DFT results

Compound  Space group  Case  Functional  E_vac − EF [eV]
Hf2Nb3TiC6  C2/m  (110) surface, 9.0 Å film  r²SCAN  3.4